Computed values

r2SCAN run on a-InGaZnO₄, O atom (bonded to 1 In, 2 Ga and 1 Zn; 3.23 Å from the defect) at an O vacancy with one H 2.3 Å away (charge +1; as H on metal; the missing O was bonded to 1 In, 1 Ga and 2 Zn; the metals nearest to the vacant site are Ga at 2.0 Å, Zn at 2.2 Å, Zn at 2.4 Å, In at 3.0 Å and Ga at 3.1 Å) (remark: such values missed their lab check; a learned potential made the glass) finished: ¹⁷O C_Q = -2.60 MHz, η (EFG) = 0.33
HSE06 on r²SCAN geometries run on amorphous Ga-Zn oxide (Ga:Zn = 2:1), O atom (bonded to 2 Ga and 1 Zn at 1.86 to 2.01 Å), defect-free, quenched sample 7 (remark: such values missed their lab check; a learned potential made the glass) finished: ¹⁷O C_Q = 4.87 MHz
HSE06 on r²SCAN geometries run on In-Zn-O in the amorphous phase (In:Zn at. ratio 5:1), O atom (bonded to 4 In at 2.18 to 2.38 Å), defect-free, melt-quenched sample 6 (remark: such values missed their lab check; a learned potential made the glass) finished: ¹⁷O C_Q = -2.05 MHz
HSE06 on r²SCAN geometries run on amorphous In-Ga-Zn oxide (In:Ga:Zn = 3:2:1), O atom (bonded to 2 Ga and 1 Zn; 3.43 Å from the defect) at interstitial H (charge -1; as a hydroxyl; nearest metals Ga at 2.5 Å, Ga at 2.6 Å, Ga at 2.6 Å, In at 2.8 Å and In at 2.8 Å) (remark: such values missed their lab check; a learned potential made the glass; it may ionize in a larger cell; metals trap two of the electrons, and in HSE06 such forms are almost never as stable as charge +1; includes a lasting rearrangement of the glass; the sign means little, as η is near 1) finished: ¹⁷O C_Q = 4.92 MHz